Crystal & Case & Functional & Remark & Shortest adsorbate–surface Al–Mo distance [Å] \\
\hline
AlEt3 adsorbed on bare Mo(110) & undissociated, 0.89 molecules/nm² & rev-vdW-DF2 & at best metastable, as a reacted form is lower in r2SCAN+rVV10 & 2.70 \\
AlMe2Cl adsorbed on bare β-Mo2N(001) & undissociated, 0.69 molecules/nm² & rev-vdW-DF2 & the surface is metastable, as it has a lower form & 2.71 \\